Computed values

transition-state theory on rev-vdW-DF2//r²SCAN+rVV10 predicts that the reaction O-H* + WF6 → O-WF5* + HF (first ligand exchange) on dried amorphous SiO2, with strained, exposed Si and 1.4 free OH per nm² (1.45 nm² supercell) (remark: r2SCAN+rVV10 missed its lab check on barriers; may bind too strongly, as part of the slab is held; one patch of a glass that a learned potential made) has a base-10 log of the elementary-step rate constant, in s⁻¹, from the adsorbed initial state at 100 °C of 2.1, a base-10 log of the elementary-step rate constant, in s⁻¹, from the adsorbed initial state at 200 °C of 4.1, a base-10 log of the elementary-step rate constant, in s⁻¹, from the adsorbed initial state at 300 °C of 5.5 and a base-10 log of the elementary-step rate constant, in s⁻¹, from the adsorbed initial state at 400 °C of 6.4.